DFT results

compound	symmetry	functional	volume per atom [Å^3/atom]
NaLiCdSe2	P3m1	r²SCAN	23